{"compound": "gaseous AsHPh", "system": "name: hydrido(phenyl)arsenic", "method": "binary-encounter-Bethe (BEB) theory on G0W0 levels//ωB97X-D3(BJ)", "remark": "not checked against measurements", "total ionisation cross section σ_ion for 50 eV electrons [Å²]": 18.1, "total ionisation cross section σ_ion for 70 eV electrons [Å²]": 18.6, "total ionisation cross section σ_ion for 100 eV electrons [Å²]": 17.7, "total ionisation cross section σ_ion for 200 eV electrons [Å²]": 13.6, "total ionisation cross section σ_ion for 500 eV electrons [Å²]": 7.81, "total ionisation cross section σ_ion for 1000 eV electrons [Å²]": 4.69}
{"compound": "gaseous FeH(CO)3", "system": "name: tricarbonylhydridoiron", "method": "binary-encounter-Bethe (BEB) theory on G0W0 levels//ωB97X-D3(BJ)", "remark": "not checked against measurements", "total ionisation cross section σ_ion for 50 eV electrons [Å²]": 11.8, "total ionisation cross section σ_ion for 70 eV electrons [Å²]": 13.2, "total ionisation cross section σ_ion for 100 eV electrons [Å²]": 13.7, "total ionisation cross section σ_ion for 200 eV electrons [Å²]": 12.0, "total ionisation cross section σ_ion for 500 eV electrons [Å²]": 7.74, "total ionisation cross section σ_ion for 1000 eV electrons [Å²]": 4.89}
{"compound": "gaseous Nb(NtBu)(OH)2", "system": "name: (tert-butylimido)dihydroxoniobium", "method": "binary-encounter-Bethe (BEB) theory on G0W0 levels//ωB97X-D3(BJ)", "remark": "not checked against measurements", "total ionisation cross section σ_ion for 50 eV electrons [Å²]": 22.2, "total ionisation cross section σ_ion for 70 eV electrons [Å²]": 23.6, "total ionisation cross section σ_ion for 100 eV electrons [Å²]": 23.1, "total ionisation cross section σ_ion for 200 eV electrons [Å²]": 18.6, "total ionisation cross section σ_ion for 500 eV electrons [Å²]": 11.0, "total ionisation cross section σ_ion for 1000 eV electrons [Å²]": 6.70}
{"compound": "gaseous La(OH)", "system": "name: hydroxolanthanum", "method": "binary-encounter-Bethe (BEB) theory on G0W0 levels//ωB97X-D3(BJ)", "remark": "not checked against measurements", "total ionisation cross section σ_ion for 50 eV electrons [Å²]": 10.4, "total ionisation cross section σ_ion for 70 eV electrons [Å²]": 10.0, "total ionisation cross section σ_ion for 100 eV electrons [Å²]": 9.13, "total ionisation cross section σ_ion for 200 eV electrons [Å²]": 6.76, "total ionisation cross section σ_ion for 500 eV electrons [Å²]": 3.82, "total ionisation cross section σ_ion for 1000 eV electrons [Å²]": 2.29}
{"compound": "gaseous CoCp(NMe3)", "system": "name: (cyclopentadienyl)(trimethylamine)cobalt", "method": "binary-encounter-Bethe (BEB) theory on G0W0 levels//ωB97X-D3(BJ)", "remark": "not checked against measurements", "total ionisation cross section σ_ion for 50 eV electrons [Å²]": 28.1, "total ionisation cross section σ_ion for 70 eV electrons [Å²]": 29.9, "total ionisation cross section σ_ion for 100 eV electrons [Å²]": 29.4, "total ionisation cross section σ_ion for 200 eV electrons [Å²]": 24.2, "total ionisation cross section σ_ion for 500 eV electrons [Å²]": 14.8, "total ionisation cross section σ_ion for 1000 eV electrons [Å²]": 9.12}
{"compound": "gaseous Fe(OH)", "system": "name: hydroxoiron", "method": "binary-encounter-Bethe (BEB) theory on G0W0 levels//ωB97X-D3(BJ)", "remark": "not checked against measurements; a ground state's spin is unsure", "total ionisation cross section σ_ion for 50 eV electrons [Å²]": 5.83, "total ionisation cross section σ_ion for 70 eV electrons [Å²]": 6.20, "total ionisation cross section σ_ion for 100 eV electrons [Å²]": 6.23, "total ionisation cross section σ_ion for 200 eV electrons [Å²]": 5.39, "total ionisation cross section σ_ion for 500 eV electrons [Å²]": 3.51, "total ionisation cross section σ_ion for 1000 eV electrons [Å²]": 2.23}
{"compound": "gaseous SiI(NMe2)2", "system": "name: bis(dimethylamido)iodosilicon", "method": "binary-encounter-Bethe (BEB) theory on G0W0 levels//ωB97X-D3(BJ)", "remark": "not checked against measurements", "total ionisation cross section σ_ion for 50 eV electrons [Å²]": 25.5, "total ionisation cross section σ_ion for 70 eV electrons [Å²]": 26.2, "total ionisation cross section σ_ion for 100 eV electrons [Å²]": 24.9, "total ionisation cross section σ_ion for 200 eV electrons [Å²]": 19.1, "total ionisation cross section σ_ion for 500 eV electrons [Å²]": 10.9, "total ionisation cross section σ_ion for 1000 eV electrons [Å²]": 6.55}
{"compound": "gaseous Mo(CO)3(PMe3)", "system": "name: tricarbonyl(trimethylphosphine)molybdenum", "method": "binary-encounter-Bethe (BEB) theory on G0W0 levels//ωB97X-D3(BJ)", "remark": "not checked against measurements", "total ionisation cross section σ_ion for 50 eV electrons [Å²]": 28.4, "total ionisation cross section σ_ion for 70 eV electrons [Å²]": 30.0, "total ionisation cross section σ_ion for 100 eV electrons [Å²]": 29.3, "total ionisation cross section σ_ion for 200 eV electrons [Å²]": 23.4, "total ionisation cross section σ_ion for 500 eV electrons [Å²]": 13.9, "total ionisation cross section σ_ion for 1000 eV electrons [Å²]": 8.43}
{"compound": "gaseous As(NEt2)2(OH)", "system": "name: bis(diethylamino)(hydroxy)arsine", "method": "binary-encounter-Bethe (BEB) theory on G0W0 levels//ωB97X-D3(BJ)", "remark": "not checked against measurements", "total ionisation cross section σ_ion for 50 eV electrons [Å²]": 32.7, "total ionisation cross section σ_ion for 70 eV electrons [Å²]": 34.6, "total ionisation cross section σ_ion for 100 eV electrons [Å²]": 33.6, "total ionisation cross section σ_ion for 200 eV electrons [Å²]": 26.6, "total ionisation cross section σ_ion for 500 eV electrons [Å²]": 15.5, "total ionisation cross section σ_ion for 1000 eV electrons [Å²]": 9.40}
{"compound": "gaseous Se(tBu)2", "system": "name: bis(tert-butyl)selenium", "method": "binary-encounter-Bethe (BEB) theory on Hartree-Fock orbitals with an ωB97M-V threshold", "remark": "not checked against measurements", "total ionisation cross section σ_ion for 50 eV electrons [Å²]": 24.4, "total ionisation cross section σ_ion for 70 eV electrons [Å²]": 25.6, "total ionisation cross section σ_ion for 100 eV electrons [Å²]": 24.7, "total ionisation cross section σ_ion for 200 eV electrons [Å²]": 19.2, "total ionisation cross section σ_ion for 500 eV electrons [Å²]": 11.1, "total ionisation cross section σ_ion for 1000 eV electrons [Å²]": 6.69}
{"compound": "gaseous OsMe3", "system": "name: trimethylosmium", "method": "binary-encounter-Bethe (BEB) theory on G0W0 levels//ωB97X-D3(BJ)", "remark": "not checked against measurements", "total ionisation cross section σ_ion for 50 eV electrons [Å²]": 18.3, "total ionisation cross section σ_ion for 70 eV electrons [Å²]": 18.7, "total ionisation cross section σ_ion for 100 eV electrons [Å²]": 17.9, "total ionisation cross section σ_ion for 200 eV electrons [Å²]": 13.8, "total ionisation cross section σ_ion for 500 eV electrons [Å²]": 7.98, "total ionisation cross section σ_ion for 1000 eV electrons [Å²]": 4.80}
{"compound": "gaseous YEt2(NH2)", "system": "name: amidodiethylyttrium", "method": "binary-encounter-Bethe (BEB) theory on Hartree-Fock orbitals with an ωB97M-V threshold", "remark": "not checked against measurements", "total ionisation cross section σ_ion for 50 eV electrons [Å²]": 18.0, "total ionisation cross section σ_ion for 70 eV electrons [Å²]": 18.9, "total ionisation cross section σ_ion for 100 eV electrons [Å²]": 18.3, "total ionisation cross section σ_ion for 200 eV electrons [Å²]": 14.3, "total ionisation cross section σ_ion for 500 eV electrons [Å²]": 8.34, "total ionisation cross section σ_ion for 1000 eV electrons [Å²]": 5.03}
{"compound": "gaseous RuCpMe", "system": "name: (cyclopentadienyl)(methyl)ruthenium", "method": "binary-encounter-Bethe (BEB) theory on G0W0 levels//ωB97X-D3(BJ)", "remark": "not checked against measurements", "total ionisation cross section σ_ion for 50 eV electrons [Å²]": 22.7, "total ionisation cross section σ_ion for 70 eV electrons [Å²]": 23.6, "total ionisation cross section σ_ion for 100 eV electrons [Å²]": 22.7, "total ionisation cross section σ_ion for 200 eV electrons [Å²]": 17.9, "total ionisation cross section σ_ion for 500 eV electrons [Å²]": 10.4, "total ionisation cross section σ_ion for 1000 eV electrons [Å²]": 6.31}
{"compound": "gaseous ZrH", "system": "name: zirconium monohydride", "method": "binary-encounter-Bethe (BEB) theory on G0W0 levels//ωB97X-D3(BJ)", "remark": "not checked against measurements; a ground state's spin is unsure", "total ionisation cross section σ_ion for 50 eV electrons [Å²]": 8.25, "total ionisation cross section σ_ion for 70 eV electrons [Å²]": 7.91, "total ionisation cross section σ_ion for 100 eV electrons [Å²]": 7.16, "total ionisation cross section σ_ion for 200 eV electrons [Å²]": 5.21, "total ionisation cross section σ_ion for 500 eV electrons [Å²]": 2.89, "total ionisation cross section σ_ion for 1000 eV electrons [Å²]": 1.71}
{"compound": "gaseous RhCp", "system": "name: (cyclopentadienyl)rhodium", "method": "binary-encounter-Bethe (BEB) theory on G0W0 levels//ωB97X-D3(BJ)", "remark": "not checked against measurements", "total ionisation cross section σ_ion for 50 eV electrons [Å²]": 20.1, "total ionisation cross section σ_ion for 70 eV electrons [Å²]": 20.8, "total ionisation cross section σ_ion for 100 eV electrons [Å²]": 20.1, "total ionisation cross section σ_ion for 200 eV electrons [Å²]": 15.9, "total ionisation cross section σ_ion for 500 eV electrons [Å²]": 9.34, "total ionisation cross section σ_ion for 1000 eV electrons [Å²]": 5.67}
{"compound": "gaseous TiCp(NH2)2", "system": "name: diamido(cyclopentadienyl)titanium", "method": "binary-encounter-Bethe (BEB) theory on G0W0 levels//ωB97X-D3(BJ)", "remark": "not checked against measurements", "total ionisation cross section σ_ion for 50 eV electrons [Å²]": 21.4, "total ionisation cross section σ_ion for 70 eV electrons [Å²]": 22.5, "total ionisation cross section σ_ion for 100 eV electrons [Å²]": 21.8, "total ionisation cross section σ_ion for 200 eV electrons [Å²]": 17.3, "total ionisation cross section σ_ion for 500 eV electrons [Å²]": 10.2, "total ionisation cross section σ_ion for 1000 eV electrons [Å²]": 6.20}
{"compound": "gaseous CoCp(PMe3)", "system": "name: (cyclopentadienyl)(trimethylphosphine)cobalt", "method": "binary-encounter-Bethe (BEB) theory on G0W0 levels//ωB97X-D3(BJ)", "remark": "not checked against measurements", "total ionisation cross section σ_ion for 50 eV electrons [Å²]": 29.3, "total ionisation cross section σ_ion for 70 eV electrons [Å²]": 30.9, "total ionisation cross section σ_ion for 100 eV electrons [Å²]": 30.3, "total ionisation cross section σ_ion for 200 eV electrons [Å²]": 24.6, "total ionisation cross section σ_ion for 500 eV electrons [Å²]": 14.9, "total ionisation cross section σ_ion for 1000 eV electrons [Å²]": 9.15}
{"compound": "gaseous TaF3", "system": "name: tantalum trifluoride", "method": "binary-encounter-Bethe (BEB) theory on G0W0 levels//ωB97X-D3(BJ)", "remark": "not checked against measurements", "total ionisation cross section σ_ion for 50 eV electrons [Å²]": 7.18, "total ionisation cross section σ_ion for 70 eV electrons [Å²]": 7.97, "total ionisation cross section σ_ion for 100 eV electrons [Å²]": 8.18, "total ionisation cross section σ_ion for 200 eV electrons [Å²]": 7.14, "total ionisation cross section σ_ion for 500 eV electrons [Å²]": 4.58, "total ionisation cross section σ_ion for 1000 eV electrons [Å²]": 2.88}
{"compound": "gaseous Ta(NtBu)F", "system": "name: (tert-butylimido)fluorotantalum", "method": "binary-encounter-Bethe (BEB) theory on G0W0 levels//ωB97X-D3(BJ)", "remark": "not checked against measurements; spin-contaminated", "total ionisation cross section σ_ion for 50 eV electrons [Å²]": 19.5, "total ionisation cross section σ_ion for 70 eV electrons [Å²]": 20.5, "total ionisation cross section σ_ion for 100 eV electrons [Å²]": 19.9, "total ionisation cross section σ_ion for 200 eV electrons [Å²]": 15.9, "total ionisation cross section σ_ion for 500 eV electrons [Å²]": 9.38, "total ionisation cross section σ_ion for 1000 eV electrons [Å²]": 5.70}
{"compound": "gaseous SiH(NHtBu)2", "system": "name: bis(tert-butylamido)hydridosilicon", "method": "binary-encounter-Bethe (BEB) theory on G0W0 levels//ωB97X-D3(BJ)", "remark": "not checked against measurements", "total ionisation cross section σ_ion for 50 eV electrons [Å²]": 31.3, "total ionisation cross section σ_ion for 70 eV electrons [Å²]": 32.8, "total ionisation cross section σ_ion for 100 eV electrons [Å²]": 31.6, "total ionisation cross section σ_ion for 200 eV electrons [Å²]": 24.7, "total ionisation cross section σ_ion for 500 eV electrons [Å²]": 14.3, "total ionisation cross section σ_ion for 1000 eV electrons [Å²]": 8.64}
{"compound": "gaseous ZrHF2", "system": "name: difluorohydridozirconium", "method": "binary-encounter-Bethe (BEB) theory on G0W0 levels//ωB97X-D3(BJ)", "remark": "not checked against measurements", "total ionisation cross section σ_ion for 50 eV electrons [Å²]": 6.70, "total ionisation cross section σ_ion for 70 eV electrons [Å²]": 7.32, "total ionisation cross section σ_ion for 100 eV electrons [Å²]": 7.41, "total ionisation cross section σ_ion for 200 eV electrons [Å²]": 6.31, "total ionisation cross section σ_ion for 500 eV electrons [Å²]": 3.96, "total ionisation cross section σ_ion for 1000 eV electrons [Å²]": 2.47}
{"compound": "gaseous PtCp2", "system": "name: bis(cyclopentadienyl)platinum", "method": "binary-encounter-Bethe (BEB) theory on Hartree-Fock orbitals with an ωB97M-V threshold", "remark": "not checked against measurements", "total ionisation cross section σ_ion for 50 eV electrons [Å²]": 27.0, "total ionisation cross section σ_ion for 70 eV electrons [Å²]": 28.4, "total ionisation cross section σ_ion for 100 eV electrons [Å²]": 27.5, "total ionisation cross section σ_ion for 200 eV electrons [Å²]": 21.9, "total ionisation cross section σ_ion for 500 eV electrons [Å²]": 12.9, "total ionisation cross section σ_ion for 1000 eV electrons [Å²]": 7.82}
{"compound": "gaseous Zr(NMe2)4", "system": "name: tetrakis(dimethylamido)zirconium (TDMAZ)", "method": "binary-encounter-Bethe (BEB) theory on G0W0 levels//ωB97X-D3(BJ)", "remark": "not checked against measurements", "total ionisation cross section σ_ion for 50 eV electrons [Å²]": 39.2, "total ionisation cross section σ_ion for 70 eV electrons [Å²]": 41.2, "total ionisation cross section σ_ion for 100 eV electrons [Å²]": 39.9, "total ionisation cross section σ_ion for 200 eV electrons [Å²]": 31.4, "total ionisation cross section σ_ion for 500 eV electrons [Å²]": 18.3, "total ionisation cross section σ_ion for 1000 eV electrons [Å²]": 11.1}
{"compound": "gaseous RuMe", "system": "name: methylruthenium", "method": "binary-encounter-Bethe (BEB) theory on G0W0 levels//ωB97X-D3(BJ)", "remark": "not checked against measurements", "total ionisation cross section σ_ion for 50 eV electrons [Å²]": 11.4, "total ionisation cross section σ_ion for 70 eV electrons [Å²]": 11.7, "total ionisation cross section σ_ion for 100 eV electrons [Å²]": 11.1, "total ionisation cross section σ_ion for 200 eV electrons [Å²]": 8.72, "total ionisation cross section σ_ion for 500 eV electrons [Å²]": 5.10, "total ionisation cross section σ_ion for 1000 eV electrons [Å²]": 3.09}
{"compound": "gaseous SiMe2(NHSiMe3)", "system": "name: dimethyl(trimethylsilylamido)silicon", "method": "binary-encounter-Bethe (BEB) theory on G0W0 levels//ωB97X-D3(BJ)", "remark": "not checked against measurements", "total ionisation cross section σ_ion for 50 eV electrons [Å²]": 25.0, "total ionisation cross section σ_ion for 70 eV electrons [Å²]": 25.9, "total ionisation cross section σ_ion for 100 eV electrons [Å²]": 24.7, "total ionisation cross section σ_ion for 200 eV electrons [Å²]": 19.0, "total ionisation cross section σ_ion for 500 eV electrons [Å²]": 10.9, "total ionisation cross section σ_ion for 1000 eV electrons [Å²]": 6.53}
{"compound": "gaseous W(CO)2(N2)", "system": "name: dicarbonyl(dinitrogen)tungsten", "method": "binary-encounter-Bethe (BEB) theory on G0W0 levels//ωB97X-D3(BJ)", "remark": "not checked against measurements", "total ionisation cross section σ_ion for 50 eV electrons [Å²]": 16.0, "total ionisation cross section σ_ion for 70 eV electrons [Å²]": 16.9, "total ionisation cross section σ_ion for 100 eV electrons [Å²]": 16.7, "total ionisation cross section σ_ion for 200 eV electrons [Å²]": 13.5, "total ionisation cross section σ_ion for 500 eV electrons [Å²]": 8.15, "total ionisation cross section σ_ion for 1000 eV electrons [Å²]": 4.99}
{"compound": "gaseous Si(OEt)3", "system": "name: triethoxosilicon", "method": "binary-encounter-Bethe (BEB) theory on G0W0 levels//ωB97X-D3(BJ)", "remark": "not checked against measurements", "total ionisation cross section σ_ion for 50 eV electrons [Å²]": 24.0, "total ionisation cross section σ_ion for 70 eV electrons [Å²]": 25.7, "total ionisation cross section σ_ion for 100 eV electrons [Å²]": 25.3, "total ionisation cross section σ_ion for 200 eV electrons [Å²]": 20.4, "total ionisation cross section σ_ion for 500 eV electrons [Å²]": 12.1, "total ionisation cross section σ_ion for 1000 eV electrons [Å²]": 7.38}
{"compound": "gaseous LiMe", "system": "name: methyllithium", "method": "binary-encounter-Bethe (BEB) theory on G0W0 levels//ωB97X-D3(BJ)", "remark": "not checked against measurements", "total ionisation cross section σ_ion for 50 eV electrons [Å²]": 6.70, "total ionisation cross section σ_ion for 70 eV electrons [Å²]": 6.59, "total ionisation cross section σ_ion for 100 eV electrons [Å²]": 6.06, "total ionisation cross section σ_ion for 200 eV electrons [Å²]": 4.47, "total ionisation cross section σ_ion for 500 eV electrons [Å²]": 2.49, "total ionisation cross section σ_ion for 1000 eV electrons [Å²]": 1.48}